First-principles data

When the electron-attachment-induced cleavage of vapor-phase SF6 into neutral SF5 and the atomic fluorine anion is calculated with B2GP-PLYP-D3(BJ)//ωB97X-D3(BJ) (remark: not checked against measurements), the thermochemical threshold energy at 0 K is 0.89 eV. When the electron-attachment-induced fragmentation of vapor-phase MoF2(NH2) into MoF(NH2)⁻ and neutral F is calculated with CCSD(T)//ωB97X-D3(BJ) (remark: not checked against measurements; a ground state's spin is unsure), the thermochemical threshold energy at 0 K is 4.63 eV. We ran r2SCAN-D4//ωB97X-D3(BJ) on the electron-induced dipolar dissociation of gaseous RuOCl4 into O⁻ and RuCl4⁺ (remark: not checked against measurements) and found that its thermochemical threshold energy at 0 K is 11.36 eV. We ran CCSD(T)//ωB97X-D3(BJ) on dissociative ionization of gas-phase WF2(NH2) by electron impact to give WF(NH2)⁺ + F + 2e⁻ (remark: not checked against measurements; a ground state's spin is unsure) and found that its thermochemical threshold energy at 0 K is 13.21 eV. When the gas-phase ion-pair formation e⁻ + WClBr → WCl⁺ + Br⁻ + e⁻ is calculated with CCSD(T)//ωB97X-D3(BJ) (remark: not checked against measurements; a ground state's spin is unsure), the thermochemical threshold energy at 0 K is 8.51 eV. We ran ωB97M-V//ωB97X-D3(BJ) on the gas-phase dissociative ionization e⁻ + SnCl2(NEt2) → SnCl(NEt2)⁺ + Cl + 2 e⁻ (remark: not checked against measurements) and found that its thermochemical threshold energy at 0 K is 9.88 eV. When the gas-phase dissociative electron attachment e⁻ + HfCp2Cl2 → HfCpCl2 + Cp⁻ is calculated with r2SCAN-D4//ωB97X-D3(BJ) (remark: not checked against measurements), the thermochemical threshold energy at 0 K is 2.03 eV. When the gas-phase ion-pair formation e⁻ + i-C4H10 → iBu⁺ (rearranged) + H⁻ + e⁻ (parent molecule: isobutane) is calculated with CCSD(T)//ωB97X-D3(BJ) (remark: not checked against measurements), the thermochemical threshold energy at 0 K is 10.18 eV. We ran PBE0-D3(BJ)//ωB97X-D3(BJ) on the gas-phase ion-pair formation e⁻ + Ru(chd)(CO) → Ru(CO)⁻ + chd⁺ + e⁻ (chd: 1,3-cyclohexadiene) (remark: not checked against measurements) and found that its thermochemical threshold energy at 0 K is 9.36 eV. We ran PBE0-D3(BJ)//ωB97X-D3(BJ) on the gas-phase ion-pair formation e⁻ + In(dmae) → In⁺ + dmae⁻ + e⁻ (dmae: 2-dimethylaminoethoxo) (remark: not checked against measurements) and found that its thermochemical threshold energy at 0 K is 7.84 eV. We ran PBE0-D3(BJ)//ωB97X-D3(BJ) on the gas-phase ion-pair formation e⁻ + Y(NH2) → Y⁺ + NH2⁻ + e⁻ (remark: not checked against measurements; a ground state's spin is unsure) and found that its thermochemical threshold energy at 0 K is 9.85 eV. When the electron-induced dipolar dissociation of gaseous GeCl(NH2)2 into Cl⁻ and Ge(NH2)2⁺ is calculated with r2SCAN-D4//ωB97X-D3(BJ) (remark: not checked against measurements), the thermochemical threshold energy at 0 K is 7.14 eV.